Simulation summary

We ran DFT (PBEsol) on Sc-doped wurtzite AlN with Sc on 33.3% of cation sites ((0001) film, +3% biaxial strain, one Al32Sc16N48 SQS) (remark: not checked against measurements) and found that its static k value perpendicular to the c-axis at fixed strain is 10.44 and its ε33^S (static) is 18.51.